Within HISS, interstitial H near the strained-Si0.5Ge0.5/Si(001) interface (pseudomorphic) (Si0.5Ge0.5 side of interface 1 at 7.4 Å, 1 Ge + 1 Si bonded (q = +1) and 1 Si bonded (q = -1)) (remark: one site in one model; shallow levels aren't counted) is found to have a most stable defect charge state with the Fermi energy at the valence-band maximum of Si0.5Ge0.5 of 1 e and a q(E_F = E_CBM), Si0.5Ge0.5 of -1 e. H_i near the SiO2/Si0.5Ge0.5(001) interface, Si0.5Ge0.5 strained to Si (1.8 Å from interface 1 in a-SiO2, bonded to 1 Si for q = +1 and to 1 Si for q = -1) was studied in HISS (remark: one site in one model; shallow levels aren't counted), where its most stable defect charge state with the Fermi energy at the valence-band maximum of Si0.5Ge0.5 equals 0.00 e and its q(E_F = E_CBM), Si0.5Ge0.5 equals -1 e. Within HISS, Si dangling-bond defect backed by Ge, O and Si, one each, near the interface of HfO2/SiO2 on Si0.5Ge0.5(001) strained to Si (0.6 Å beneath interface 1 in Si0.5Ge0.5, upper (001) Si0.5Ge0.5–SiO2 interface) (remark: one site in one model; shallow levels aren't counted) is found to have a most stable defect charge state with the Fermi energy at the valence-band maximum of Si0.5Ge0.5 of 1 e and a q(E_F = E_CBM), Si0.5Ge0.5 of 0.00 e.